TASK run on K2VBr6 (C2/m), (001) surface, 11.8 Å film finished: maximum local spin moment = 1.280 μB
r2SCAN+D3(BJ) run on Bi2In2Sb2Se9 (C2/m) finished: V/N = 27 Å³ per atom
LDA run on β-As2Te3 (R-3m), sheet, 1 layer finished: energy of cleavage = 0.4 J m⁻²
r2SCAN run on ScOF (P41212), Cl substituting for O, 12.5% Cl finished: a-axis length = 4.969 angstrom, unit cell dimension c = 6.498 angstrom, average bond length at the dopant site (3 nearest neighbors) = 2.503 angstrom, volume change per atom = 5.928 %
AM05 run on Pb2CdS3 (P-3m1), Br dopant on a S site (Br_S) (next to 3 Cd and 3 Pb), on 1 of 27 sublattice sites (remark: doubtful: it includes the strain energy of another functional's geometry) finished: ΔE_sub = 0.2 eV
r2SCAN+D3(BJ)-ATM run on Bi2Si2O7 (C2/m) finished: V/N = 14 Å³ per atom
N12 run on PuCo2 (Fd-3m), Pd dopant on a Co site (Pd_Co), on 1 of 16 sublattice sites (remark: doubtful) finished: density of states within about 0.4 eV of the Fermi energy = 2.376 states/eV per atom, spin polarisation near the Fermi level = 73.84 %, total spin magnetic moment of the cell = 28.79 μB, maximum local spin moment = 5.012 μB
optPBE-vdW run on potassium tetrafluoropalladate(II) (P4/mmm), neutral missing Pd atom (v_Pd), 28-atom simulation cell, with respect to the elemental phases (remark: doubtful: it includes the strain energy of another functional's geometry) finished: E_form = 3.6 eV
PBEsol run on CsK2InCl6 (R3), neutral K on the Cs site (K_Cs), 40-atom supercell finished: calculated largest energy gap near the Fermi level = 3.678 eV, calculated highest occupied to lowest unoccupied eigenvalue gap = 3.678 eV
r2SCAN+rVV10 run on AgCd2AlTe4 (I-42m) finished: calculated largest energy gap near the Fermi level = 1.410 eV, calculated highest occupied to lowest unoccupied eigenvalue gap = 1.410 eV
HSE06 run on BaGeAs2O8 (C2/m), neutral missing As atom (v_As), 36-atom supercell finished: calculated largest energy gap near the Fermi level = 3.026 eV, calculated highest occupied to lowest unoccupied eigenvalue gap = 3.026 eV, total spin magnetic moment of the cell = 1 μB, maximum local spin moment = 0.744 μB
r2SCAN run on Pt7Ag5 (C2/m) finished: density of states within about 0.4 eV of the Fermi energy = 0.593 states/eV per atom
PBEsol run on Ba5CaMg4 (P4/mmm), (101) surface, 4.2 Å film finished: density of states within about 0.2 eV of the Fermi energy = 1.967 states/eV per atom
r2SCAN run on TiAgIn (P63/mmc) finished: heat of formation = -0.1 eV atom⁻¹
TM run on InAl5P4Sb2 (P1), Te substituting for P (site 2 of 4), 1 in 12 (remark: doubtful: it includes the strain energy of another functional's geometry) finished: ΔE_sub = 1.0 eV
BEEF-vdW run on cubic perovskite BaFeO3 finished: density of states within about 0.4 eV of the Fermi energy = 0.273 states/eV per atom, spin polarisation near the Fermi level = -26.67 %, maximum local spin moment = 2.903 μB
LDA run on θ-aluminum(III) oxide (C2/m), Re dopant on an Al site (Re_Al) (4-fold site), x_Re = 12.5% finished: total spin magnetic moment of the cell = 2.001 μB, maximum local spin moment = 1.590 μB
r2SCAN run on stannite Cu2CdGeTe4 finished: calculated highest occupied to lowest unoccupied eigenvalue gap = 0.157 eV
PET-OMAD-S (machine-learned potential) run on Ti2MoWAg6Al6 (Fmmm) finished: K0 = 128 GPa
r2SCAN run on Pd9Al2Bi (P4/mmm), Cu substituting for Pd (site 1 of 4), 1 in 36 finished: density of states within about 0.4 eV of the Fermi energy = 0.521 states/eV per atom
r2SCAN run on NbRuNiAl (I-4m2), neutral Al vacancy, 32-atom cell, from the pure elements finished: E_form = 2.7 eV
HSE06 run on Ta5As2P3 (P-6m2) finished: density of states within about 0.4 eV of the Fermi energy = 0.116 states/eV per atom
HSE06 run on RbZnP (P63/mmc), (11-20) surface, 10.1 Å film finished: calculated lowest direct band-gap energy E_dir = 1.831 eV
PBEsol run on LaHg2Tl (Fm-3m), neutral La on the Hg site (La_Hg), 32-atom supercell finished: density of states within about 0.4 eV of the Fermi energy = 0.523 states/eV per atom